Simulation summary

r2SCAN meta-GGA gives intermetallic LaCu2Au in Cmcm a formation energy of -0.40 eV per atom.
r2SCAN meta-GGA predicts that Ir2Zn6Ga in C2/m has a formation energy of -0.21 eV per atom.
r2SCAN meta-GGA gives CsScF4 (cesium scandium fluoride) in Pmmn a formation energy of -3.90 eV per atom.
r2SCAN meta-GGA predicts that TbNi4Si (terbium nickel silicide) in Cmmm has a formation energy of -0.60 eV per atom.